Calculated properties

HgSiO3 [R-3] by a calculation of effective masses (r²SCAN on HSE06's structure, without spin-orbit coupling) → mean hole effective mass mh* 1.45 mₑ, conduction-band density of states effective mass 0.23 mₑ, effective electron mass mn* in the direction of lowest mass 0.13 mₑ, heaviest principal electron mass 0.31 mₑ, energy of the next band above the CBM at the same k-point, relative to the CBM 4.19 eV, hole DOS mass 6.04 mₑ
CuSiSe₂Br [Pmn2₁] by r²SCAN+D4, averaged at 300 K → mean hole effective mass mh* 0.57 mₑ
Sn₂SeS [R3m] by r²SCAN, averaged at 300 K → mean hole effective mass mh* 0.22 mₑ
AcZn₃N₃ [R-3c] by a calculation of effective masses (r²SCAN on HSE06's structure, without spin-orbit coupling) → mean hole effective mass mh* 0.90 mₑ, conduction-band density of states effective mass 0.48 mₑ, effective electron mass mn* in the direction of lowest mass 0.41 mₑ, heaviest principal electron mass 0.80 mₑ, energy of the next band above the CBM at the same k-point, relative to the CBM 1.79 eV, hole DOS mass 2.07 mₑ
1T-zirconium disulfide by r²SCAN+rVV10, averaged at 300 K → mean hole effective mass mh* 0.81 mₑ
Hg₅Re₂O₁₀ [P2₁/c] by r²SCAN+rVV10, averaged at 300 K → mean hole effective mass mh* 3.11 mₑ
gamma-tellurium dioxide by r²SCAN, averaged at 300 K → mean hole effective mass mh* 3.64 mₑ
LiGaAs2O7 [C2] by a calculation of effective masses (r²SCAN on HSE06's structure, without spin-orbit coupling) → mean hole effective mass mh* 3.93 mₑ, conduction-band density of states effective mass 0.39 mₑ, effective electron mass mn* in the direction of lowest mass 0.36 mₑ, heaviest principal electron mass 0.42 mₑ, energy of the next band above the CBM at the same k-point, relative to the CBM 3.84 eV, hole DOS mass 5.30 mₑ
Sr3Mg5BeN6 [Cmc21] by r²SCAN+rVV10, averaged at 300 K → mean hole effective mass mh* 2.79 mₑ
LuCu₂Se₂I [R-3m] by a calculation of effective masses (r²SCAN on HSE06's structure, without spin-orbit coupling) → mean hole effective mass mh* 0.65 mₑ, conduction-band density of states effective mass 0.986 mₑ, effective electron mass mn* in the direction of lowest mass 0.309 mₑ, heaviest principal electron mass 0.546 mₑ, energy of the next band above the CBM at the same k-point, relative to the CBM 1.20 eV, hole DOS mass 1.229 mₑ
SrMg5As4 [P2/m] by r²SCAN+rVV10, without spin-orbit coupling, averaged at 300 K → mean hole effective mass mh* 0.71 mₑ
copper(I) iodide (CuI) [P-3m1] by a calculation of effective masses (r²SCAN on HSE06+D3's structure, without spin-orbit coupling) → mean hole effective mass mh* 2.07 mₑ, conduction-band density of states effective mass 0.24 mₑ, effective electron mass mn* in the direction of lowest mass 0.19 mₑ, heaviest principal electron mass 0.29 mₑ, energy of the next band above the CBM at the same k-point, relative to the CBM 1.16 eV, hole DOS mass 3.57 mₑ; vs measured: CuI (F-43m): electron mass = 0.33 m_e (weighted average over directions); CuI (γ, F-43m): hole mass = 1.4 m_e
YAl₃C₃ [R3m] by r²SCAN+rVV10, averaged at 300 K → mean hole effective mass mh* 0.66 mₑ
CaMn₂Bi₂ [P-3m1] by r²SCAN, averaged at 300 K → mean hole effective mass mh* 0.39 mₑ
Sr2CuZn2P3 [P63/mmc] by r²SCAN, averaged at 300 K → mean hole effective mass mh* 0.381 mₑ
Rb₄ZnSbCl₃ [P6₃/mmc] by a calculation of effective masses (r²SCAN on HSE06's structure, without spin-orbit coupling) → mean hole effective mass mh* 0.43 mₑ, conduction-band density of states effective mass 0.23 mₑ, effective electron mass mn* in the direction of lowest mass 0.05 mₑ, energy of the next band above the CBM at the same k-point, relative to the CBM 0.01 eV, hole DOS mass 1.22 mₑ, minimum eigenvalue of the hole effective-mass tensor 0.28 mₑ